Calculated properties

At the PET-OMat-S (machine-learned potential) level, YScCu2 (No. 123) (remark: without LO-TO splitting) shows a highest zone-center phonon frequency of 201 cm-1.
At the PET-OMat-S (machine-learned potential) level, Au6CuAl2 (No. 69) (remark: without LO-TO splitting) shows a highest zone-center phonon frequency of 260 cm-1.
At the PBEsol level, ScVO3 (No. 148) (remark: without LO-TO splitting) shows a highest zone-center phonon frequency of 629 cm-1.
According to PET-OMat-S (machine-learned potential), Ti5Pt4Pd (P4/mmm) (remark: without LO-TO splitting) has a highest zone-center phonon frequency of 273 cm-1.
According to MACE-MPA-0+D3(BJ) (machine-learned potential), ordered In0.875Ga0.125Se (No. 8) (remark: without LO-TO splitting) has a highest zone-center phonon frequency of 248 cm-1.
At the PBEsol level, ZrPd7As2 (No. 139) (remark: without LO-TO splitting) shows a highest zone-center phonon frequency of 230 cm-1.
At the PET-OMat-S (machine-learned potential) level, Cr8Rh (No. 139) (remark: without LO-TO splitting) shows a highest zone-center phonon frequency of 332 cm-1.
According to PBEsol, CaY2Te3 (Immm) (remark: without LO-TO splitting) has a highest zone-center phonon frequency of 208 cm-1.
At the PBEsol level, LaIrIn4 (No. 51) (remark: without LO-TO splitting) shows a highest zone-center phonon frequency of 234 cm-1.
At the MACE-MPA-0 (machine-learned potential) level, Cs4PtO4 (No. 12) (remark: without LO-TO splitting) shows a highest zone-center phonon frequency of 615 cm-1.
According to SevenNet-0+D3(BJ) (machine-learned potential), strontium pyrophosphate (No. 12) (remark: without LO-TO splitting) has a highest zone-center phonon frequency of 1067 cm-1.
According to PBEsol, AuCu2Zn (No. 47) (remark: without LO-TO splitting) has a highest zone-center phonon frequency of 215 cm-1.